{"formula": "B1 Er1 O5 Si1", "sg": "P21/c", "xc": "r²SCAN", "heat of formation [eV/atom]": -3.26}
{"formula": "Ge1 N1 Ni7", "sg": "Pmma", "case": "(001) surface plane", "xc": "r²SCAN", "surface energy per unit area [J/m2]": 0.42}